DFT (r2SCAN) gives B incorporated in place of trivalent C (bonded to three Si) near the interface between SiO2 and basal-plane 4H-SiC (1.0 Å into the 4H-SiC from interface 2, the C face, (000-1), of 4H-SiC against SiO2) (remark: one site in one model; the same calculation in HSE06 missed its lab check) a thermodynamic charge-state transition energy (+1/0) measured from the valence band top of 4H-SiC of 0.01 eV and a thermodynamic charge-state transition energy (0/-1) measured from the valence band top of 4H-SiC of 1.70 eV.